indium zinc oxide (amorphous, 1 In per 5 Zn), Zn atom (bonded to 4 O; 2.88 Å from the defect) at interstitial H (charge -1; as a hydroxyl; nearest metals Zn at 2.4 Å, Zn at 2.5 Å, Zn at 2.7 Å, Zn at 2.8 Å and In at 2.8 Å) by DFT (r2SCAN) (remark: such values missed their lab check; a learned potential made the glass; it may ionize in a larger cell; metals trap two of the electrons, and in HSE06 such forms are almost never as stable as charge +1; includes a lasting rearrangement of the glass) → quadrupole coupling C_Q of ⁶⁷Zn 17.8 MHz, field-gradient asymmetry η 0.61
indium zinc oxide (amorphous, 1 In per 2 Zn), Zn atom (bonded to 3 O; to 4 O without the defect; 1.70 Å from the defect) at an O vacancy (charge 0; the missing O was bonded to 4 Zn; nearest metals Zn at 1.4 Å, Zn at 1.6 Å, Zn at 1.7 Å, Zn at 2.3 Å and Zn at 3.1 Å) by DFT (r2SCAN) (remark: such values missed their lab check; a learned potential made the glass) → quadrupole coupling C_Q of ⁶⁷Zn 35.8 MHz, field-gradient asymmetry η 0.23
gallium zinc oxide (amorphous, 1 Ga per 5 Zn), Zn atom (bonded to 4 O; 3.95 Å from the defect) at interstitial H (charge +1; as a hydroxyl; nearest metals Zn at 2.4 Å, Zn at 2.4 Å, Zn at 2.5 Å, Zn at 2.6 Å and Zn at 2.8 Å) by DFT (r2SCAN) (remark: such values missed their lab check; a learned potential made the glass; includes a lasting rearrangement of the glass) → quadrupole coupling C_Q of ⁶⁷Zn 35.3 MHz, field-gradient asymmetry η 0.60
indium zinc oxide (amorphous, 1 In per 3 Zn), Zn atom (bonded to 4 O; 3.50 Å from the defect) at an O vacancy with one H 3.5 Å away (charge -1; as H on metal; the missing O was bonded to 1 In and 3 Zn; the metals nearest to the vacant site are Zn at 1.5 Å, Zn at 2.0 Å, Zn at 2.1 Å, In at 2.1 Å and In at 3.5 Å) by LAK on r2SCAN geometries (remark: such values missed their lab check; a learned potential made the glass; it may ionize in a larger cell; metals trap two of the electrons, and in HSE06 such forms are almost never as stable as charge +1) → quadrupole coupling C_Q of ⁶⁷Zn 28.3 MHz
gallium zinc oxide (amorphous, 1 Ga per 2 Zn), Zn atom (bonded to 4 O; 2.94 Å from the defect) at an O vacancy with one H 3.9 Å away (charge -1; as H on metal; the missing O was bonded to 1 Ga and 3 Zn; the metals nearest to the vacant site are Zn at 1.5 Å, Zn at 1.6 Å, Zn at 1.8 Å, Zn at 2.0 Å and Zn at 3.3 Å) by HSE06 on r2SCAN geometries (remark: such values missed their lab check; a learned potential made the glass; metals trap two of the electrons, and in HSE06 such forms are almost never as stable as charge +1) → quadrupole coupling C_Q of ⁶⁷Zn 27.1 MHz
gallium zinc oxide (amorphous, 1 Ga per 1 Zn), Zn atom (bonded to 4 O; 2.67 Å from the defect) at an O vacancy holding one H (charge +1; as H on metal; the missing O was bonded to 1 Ga and 3 Zn; nearest metals Ga at 1.9 Å, Zn at 2.1 Å, Zn at 2.7 Å, Ga at 2.8 Å and Zn at 3.1 Å) by LAK on r2SCAN geometries (remark: such values missed their lab check; a learned potential made the glass) → quadrupole coupling C_Q of ⁶⁷Zn 33.2 MHz
amorphous In-Ga-Zn oxide (In:Ga:Zn = 1:3:6), Zn atom (bonded to 4 O; 3.97 Å from the defect) at an O vacancy (charge 0; the missing O was bonded to 1 Ga and 2 Zn; nearest metals Zn at 1.3 Å, Ga at 1.6 Å, Ga at 2.8 Å, Zn at 2.9 Å and Zn at 3.4 Å) by HSE06 on r2SCAN geometries (remark: such values missed their lab check; a learned potential made the glass) → quadrupole coupling C_Q of ⁶⁷Zn 46.8 MHz
gallium zinc oxide (amorphous, 2 Ga per 1 Zn), Zn atom (bonded to 4 O; 2.81 Å from the defect) at an O vacancy holding two H (charge +2; as one H on metal and a hydroxyl; the missing O was bonded to 2 Ga and 2 Zn; nearest metals Ga at 1.7 Å, Ga at 2.3 Å, Zn at 2.4 Å, Zn at 2.5 Å and Ga at 3.5 Å) by DFT (r2SCAN) (remark: such values missed their lab check; a learned potential made the glass) → quadrupole coupling C_Q of ⁶⁷Zn -21.8 MHz, field-gradient asymmetry η 0.54